Al2CoNi2FeMn2 (P-4m2) by r²SCAN -> wavenumber of the lowest-lying optical phonon at the Brillouin zone centre (negative if imaginary) 158.2 cm^-1